First-principles data

Crystal	Space group	System	Theory	Remark	Result
diamond cubic Si	Fd-3m, #227	$\mathrm{C_{i}}$-$\mathrm{H_{i}}$ complex, charge +1, Cs symmetry, local vibrational mode: the 7th highest of 7, mostly of atoms other than the defect's H and C	DFT-r2SCAN	-	Δω$_{harm}$ (¹²C→¹³C at defect C) -1.7 cm^-1
4H-SiC	P6$_{3}$mc, #186	$\mathrm{O_{i}}$-$\mathrm{O_{i}}$ complex, 4H polytype, charge 0, Cs symmetry, local vibrational mode: the 2nd highest of 4	DFT-r2SCAN	-	harmonic isotopic frequency shift on replacing ¹⁶O with ¹⁸O at both O sites of the defect -28.0 cm^-1; change in harmonic vibrational frequency when carbon-13 replaces one carbon-12 atom 1.39 Å from the defect's oxygen -17.4 cm^-1
monoclinic HfO$_{2}$	-	$\mathrm{B_{i}}$, charge +3, C1 symmetry, local vibrational mode: the highest of 3	DFT-r2SCAN	its lab check passed, but had no case like this; the structure may be metastable in r2SCAN	isotopic shift Δν in the harmonic approximation (¹⁰B relative to ¹¹B at the B atom of the defect) 42.4 cm^-1; change in harmonic vibrational frequency on ¹⁸O labelling of one ¹⁶O lying 1.43 Å from the B of the defect -8.7 cm^-1